Simulation summary

PBE predicts that Cs2AgTiF6 (space group Fm-3m, #225) (in the unit cell of Rb2AgTiF6) has a mean distance to the nearest neighbour of 2.269 Å and a mean distance from the Cs site to its 12 nearest neighbours of 3.155 Å.

MACE-MPA-0 (machine-learned potential) gives WRuIrCo (space group Pmmm, #47) a bulk modulus of 321 GPa.

rev-vdW-DF2 gives SnPbO2 (space group Cmc2_1, #36) (remark: doubtful) a mean electron mass of 0.29 m_e.

PBEsol predicts that LuScAl4O8 (space group C2/m, #12) has an energy of formation of -2.88 eV/atom.

PBEsol predicts that ordered PbTe0.5S0.5 (space group Fmmm, #69) (at p = 4 GPa) has a volume of 25.4 Å³/atom.

revTPSS gives ordered W0.5Mo0.5N (space group Pmm2, #25) (ε_[100] = -2%, uniaxial) (remark: doubtful: the average over energy may be far from the value at the Fermi level itself, and can even change the other way) a density of states within about 0.2 eV of the Fermi level of 0.519 states/eV per atom.

PET-OMat-S+D3(BJ) (machine-learned potential) predicts that ordered MoS0.25Se1.75 (space group P3m1, #156) ((0001) biaxial strain, ε = +0.5%) has an energy relative to the unstrained cell of 0.683 meV/atom and a mean in-plane stress, positive in tension of 1.090 GPa.

WC predicts that TiYAl2O6 (space group P4/mmm, #123) (at p = 20 GPa) has a density of states within about 0.2 eV of the Fermi level of 0.245 states/eV per atom, a spin polarisation near the Fermi level of 99.39 % and a largest spin moment on one atom of 0.992 μB.